First-principles data

When LiRa₄Bi₃O₁₂ (Im3̄m) is calculated with DFT (r2SCAN), the nearest neighbours (Bi–O) is 2.02 Å, the nearest neighbours (Li–O) is 2.28 Å and the nearest neighbours (Ra–O) is 3.05 Å. When Ca₃Mg (Pm3̄m) is calculated with DFT (r2SCAN), the nearest neighbours (Ca–Ca) is 3.73 Å and the nearest neighbours (Ca–Mg) is 3.73 Å. We ran DFT (r2SCAN) on WNi₅Rh₂ (C2/m) and found that its nearest neighbours (Ni–Ni) is 2.52 Å, its nearest neighbours (Ni–Rh) is 2.54 Å and its nearest neighbours (W–Rh) is 2.56 Å. We ran DFT (r2SCAN) on Sr₈CoMn₂N₈ (C2/m) and found that its nearest neighbours (Mn–N) is 1.70 Å, its nearest neighbours (Co–N) is 1.78 Å and its nearest neighbours (Sr–N) is 2.51 Å. When Rb₂CuHgBr₅ (Cmc2₁) is calculated with r²SCAN+rVV10, the nearest neighbours (Cu–Br) is 2.37 Å, the nearest neighbours (Hg–Br) is 2.68 Å and the nearest neighbours (Rb–Br) is 3.30 Å. We ran r²SCAN+U on BiMoO₄ (Pnc2) and found that its nearest neighbours (Mo–O) is 1.84 Å and its nearest neighbours (Bi–O) is 2.31 Å. We ran DFT (r2SCAN) on LaRu₂Si (Cmcm) and found that its nearest neighbours (Ru–Ru) is 2.35 Å, its nearest neighbours (Ru–Si) is 2.40 Å and its nearest neighbours (La–Ru) is 3.10 Å. When C₂H₅FeN₂O₃S (C2/c) is calculated with r²SCAN+rVV10, the nearest neighbours (O–H) is 0.98 Å, the nearest neighbours (C–H) is 1.09 Å, the nearest neighbours (O–N) is 1.16 Å, the nearest neighbours (Fe–N) is 1.64 Å and the nearest neighbours (C–S) is 1.82 Å. We ran r²SCAN+rVV10 on Tl₃Dy₃PaS₈ (R3̄m) and found that its nearest neighbours (Dy–S) is 2.74 Å, its nearest neighbours (Pa–S) is 2.74 Å and its nearest neighbours (Tl–S) is 3.22 Å. When Zr₄O₅N₂ (P1) is calculated with DFT (r2SCAN), the nearest neighbours (Zr–N) is 2.09 Å and the nearest neighbours (Zr–O) is 2.10 Å. We ran DFT (r2SCAN) on ordered K₀.₅Li₀.₅NdMo₂O₈ (C2/c) and found that its nearest neighbours (Mo–O) is 1.73 Å, its nearest neighbours (Li–O) is 2.01 Å, its nearest neighbours (Nd–O) is 2.37 Å and its nearest neighbours (K–O) is 2.73 Å. When RbMgFeF₆ (Imma) is calculated with r²SCAN+U, the nearest neighbours (Fe–F) is 1.92 Å, the nearest neighbours (Mg–F) is 1.93 Å and the nearest neighbours (Rb–F) is 2.89 Å. When Mg₂Mn₃O₈ (R3̄m) is calculated with r²SCAN+U, the nearest neighbours (Mn–O) is 1.90 Å and the nearest neighbours (Mg–O) is 2.05 Å. When CsLuF4 (Cmcm) is calculated with DFT (r2SCAN), the nearest neighbours (Lu–F) is 2.10 Å and the nearest neighbours (Cs–F) is 3.00 Å. When Y₃RhTe (P2₁/m) is calculated with r²SCAN+rVV10, the nearest neighbours (Y–Rh) is 2.80 Å and the nearest neighbours (Y–Te) is 3.09 Å. When PdAuZn₂ (Pmma) is calculated with DFT (r2SCAN), the nearest neighbours (Pd–Zn) is 2.60 Å and the nearest neighbours (Au–Zn) is 2.67 Å.